| compound | case | functional | length of the new Si-Si bond in the product [Å] |
|---|---|---|---|
| hydrogen-covered Si(001) with a (2×1) reconstruction | reaction SiH3CH3(g) + H* → SiH2CH3* + H2(g) (exchange with a surface group; the two bonds swap partners) at a surface Si atom, periodic cell with a 2.36 nm² cross section | r²SCAN+rVV10 | 2.35 |